BEEF-vdW run on Y3VPd12 in P4/mmm finished: DOS near EF (about ±0.4 eV) = 0.535 states/eV per atom
WC+SOC run on Mg5Sc4 in I4/mmm, In replacing Mg (InMg) (next to 8 Mg and 4 Sc), x_In = 20% finished: DOS near EF (about ±0.4 eV) = 0.942 states/eV per atom
PBEsol run on Sr4Mg3 in P6/mmm, neutral O interstitial, 42-atom cell finished: DOS near EF (about ±0.4 eV) = 1.030 states/eV per atom
r2SCAN run on Mg6Ag5Sn in C2/m, neutral Ag monovacancy (VAg) (site 3 of 3), 24-site supercell finished: DOS near EF (about ±0.4 eV) = 0.281 states/eV per atom
LDA run on Mo3S3I in R-3, Se replacing I (SeI), substituted fraction x = 1/4 finished: DOS near EF (about ±0.4 eV) = 0.600 states/eV per atom
r2SCAN run on CuAl2-type In2Cu in I4/mcm finished: DOS near EF (about ±0.4 eV) = 0.351 states/eV per atom
r2SCAN run on LaNiGe in P6_3/mmc finished: DOS near EF (about ±0.4 eV) = 0.871 states/eV per atom
HSE06 run on Na2CoS2 in Ibam finished: DOS near EF (about ±0.4 eV) = 0.000 states/eV per atom, largest on-site spin moment = 2.454 Bohr magnetons